[DFT (r2SCAN)] Heusler MnCo2Sn, substitutional platinum on the tin site, 1 in 8: substitutional energy = 0.03 eV
[MACE-MPA-0+D3(BJ) (machine-learned potential)] TiSn2PtS8 [P-3m1], Bi substituting for Sn, 1 in 6: substitutional energy = 1.27 eV
[hybrid DFT (HSE06)] Al2BP2As [P3m1], Sn substituting for Al (site 4 of 4), 1 in 16 (remark: doubtful): substitutional energy = 2.48 eV
[vdW-DF-C09] Pb3Sn2S2Te3 [Cm], Al substituting for Sn (next to 3 S and 3 Te), 1 in 6 (remark: doubtful: it includes the strain energy of another functional's geometry): substitutional energy = 0.17 eV
[PET-OMAD-S (machine-learned potential)] zirconium copper gallium germanide ZrCuGaGe [P4/nmm], substitutional zinc on the copper site, 1 in 8: substitutional energy = -0.04 eV
[r²SCAN+D4] MgCd2SSe2 [Cm], substitutional bismuth on the selenium site (site 4 of 4), 1 in 12 (remark: doubtful: it includes the strain energy of another functional's geometry): substitutional energy = 3.42 eV
[PET-OMat-S (machine-learned potential)] yttrium indium nitride Y9In3N2 [P-3m1], substitutional iron on the indium site (site 2 of 2), 1 in 6: substitutional energy = 2.64 eV
[DFT (PBEsol)] wurtzite GaP, substitutional lithium on the gallium site, 1 in 18 (remark: doubtful: it includes the strain energy of another functional's geometry): substitutional energy = 1.74 eV
[r²SCAN+SOC] Ca-Pd-Ga compound Ca2Pd6Ga [C2/m], substitutional copper on the palladium site (11-fold site), 1 in 24 (remark: doubtful: it includes the strain energy of another functional's geometry): substitutional energy = 0.49 eV
[r²SCAN+rVV10] CuAl2-type Ta2Ni, substitutional indium on the tantalum site, 1 in 16: substitutional energy = 0.77 eV
[r²SCAN+D3(BJ)-ATM] LiNbO3-type ZnGeO3 [R3c], Ga substituting for Zn, 1 in 8: substitutional energy = 0.77 eV
[MS-B86bl] Mo4S2Se3Te3 [P1], substitutional chlorine on the tellurium site (site 3 of 3), 1 in 6 (remark: doubtful: it includes the strain energy of another functional's geometry): substitutional energy = 0.64 eV
[hybrid DFT (HSE06)] MgAl2O4 spinel [Fd-3m], Lu substituting for Mg, 1 in 8 (remark: doubtful: it includes the strain energy of another functional's geometry): substitutional energy = 3.06 eV
[r²SCAN+D3(BJ)-ATM] Y2Mo2O7 pyrochlore, substitutional calcium on the yttrium site, 1 in 8 (remark: doubtful: it includes the strain energy of another functional's geometry): substitutional energy = 1.21 eV
[MACE-MPA-0 (machine-learned potential)] Al2BPAs2 [P3m1], substitutional cadmium on the aluminum site (next to 3 As and 1 P), 1 in 8: substitutional energy = 1.49 eV
[hybrid DFT (HSE06)] platinum germanide Pt2Ge [P31m], substitutional sodium on the germanium site (site 1 of 2), 1 in 9: substitutional energy = 2.85 eV
[SOGGA] YbPdTl [P31m], Hf substituting for Yb, 1 in 9: substitutional energy = 1.05 eV
[r²SCAN+D3(BJ)] hafnium zirconium carbide Hf4Zr3C7 [Cm], substitutional silicon on the carbon site (site 4 of 7), 1 in 21 (remark: doubtful: it includes the strain energy of another functional's geometry): substitutional energy = 2.86 eV
[DFT (r2SCAN)] calcium manganese indium selenide CaMnIn4Se8 [R3m], substitutional sulfur on the selenium site (next to 4 In), 1 in 16: substitutional energy = 0.00 eV
[optPBE-vdW] V-Ir-Ni compound V6IrNi [Pm-3], substitutional manganese on the nickel site, 1 in 4 (remark: doubtful: it includes the strain energy of another functional's geometry): substitutional energy = -0.27 eV
[optB88-vdW] Ag2HgGeSSe3 [Cm], substitutional bismuth on the germanium site, 1 in 4 (remark: doubtful: it includes the strain energy of another functional's geometry): substitutional energy = 0.92 eV
[r²SCAN+SOC] SrLaCu2Sb2 [P-3m1], K substituting for La, 1 in 4: substitutional energy = 1.92 eV
[DFT (PBEsol)] MgAu4Zn2Al [R-3m], Si substituting for Al, 1 in 4: substitutional energy = 1.39 eV
[hybrid DFT (HSE06)] ordered AlP0.2Sb0.8 [Cm], substitutional germanium on the phosphorus site, 1 in 5 (remark: doubtful: it includes the strain energy of another functional's geometry): substitutional energy = 1.94 eV
[DFT (PBEsol)] yttrium indium nitride Y2InN [R-3m], substitutional carbon on the nitrogen site, 1 in 7: substitutional energy = 2.62 eV
[r²SCAN+rVV10+SOC] hafnium gallium nitride Hf2GaN [R-3m], substitutional tantalum on the hafnium site, 1 in 14 (remark: doubtful: it includes the strain energy of another functional's geometry): substitutional energy = 1.14 eV
[PET-MAD-S 1.6 (machine-learned potential)] NbCrN [P4/nmm], Hf substituting for Nb, 1 in 8: substitutional energy = -1.16 eV
[PET-OMat-S (machine-learned potential)] Ti4Ga5Sn [P4/m], Ge substituting for Ga (next to 5 Ga, 1 Sn and 6 Ti), 1 in 15: substitutional energy = 0.09 eV
[SevenNet-l3i5 (machine-learned potential)] Mg-Y compound Mg5Y3 [Cmmm], substitutional calcium on the magnesium site (site 3 of 3), 1 in 20: substitutional energy = 0.78 eV
[DFT (PBEsol)] scandium indium gallium nitride ScIn4GaN6 [P3], substitutional aluminum on the indium site (site 1 of 2), 1 in 12: substitutional energy = -2.81 eV
[DFT (r2SCAN)] TiNb3 [P4/mmm], Zr substituting for Ti, 1 in 8: substitutional energy = 0.25 eV
[hybrid DFT (HSE06)] strontium silver gallium germanide SrAg2GaGe [I4mm], substitutional lead on the silver site, 1 in 10 (remark: doubtful: it includes the strain energy of another functional's geometry): substitutional energy = 0.03 eV